First-principles data

We ran PBEsol on a neutral v_Ge center in cubic ordered V3Sn0.5Ge0.5 [No. 200] (32-site supercell) and found that its average DOS within approximately ±0.4 eV of the Fermi level is 1.285 states/eV per atom.